First-principles data

With r²SCAN, we obtain for an O atom (neighbours Ga at 1.82 Å (which has 4 O), Ga at 1.95 Å (5 O), In at 2.12 Å (6 O)) in amorphous In-Ga-Zn-O (In:Ga:Zn = 1:3:6) (defect-free, melt-quenched sample 6) (remark: not checked against measurements; a learned potential made the glass) an initial-state chemical shift of the O 1s binding energy from its mean in the defect-free film of -0.34 eV.
Calculations on a near-interfacial silicon vacancy in a SiO2/Si0.5Ge0.5 heterostructure ((001) orientation, Si0.5Ge0.5 strained in plane to match silicon) (depth in Si0.5Ge0.5 = 2.2 Å relative to interface 1, first-shell neighbours 2×Ge, 2×Si) with TASK (remark: one site in one model; shallow levels aren't counted) yield a thermodynamically stable charge state for E_F at the Si0.5Ge0.5 valence band maximum of 0.00 e and a q(E_F = E_CBM), Si0.5Ge0.5 of -2 e.